Computed values

4H-zinc sulfide, started as P63mc (form 2); PBEsol; E − E(P63mc, form 1): 0.64 meV per atom